[rev-vdW-DF2] bare Cu(111), ordered monolayer of the thiol C10H5F17S (R-SH → RS* + ½ H2, R = 1H,1H,2H,2H-perfluorodecyl), 3.64 molecules per nm², 2 per cell (remark: not checked against measurements; without the metal adatoms that real thiolates bind): per-molecule reaction energy ΔEr (from the uncoated surface and gaseous reactant, ΔEr < 0 favorable) = -1.77 eV, SAM formation energy per area vs the unfunctionalized surface and gas-phase precursor (favorable when negative) = -6.5 eV/nm²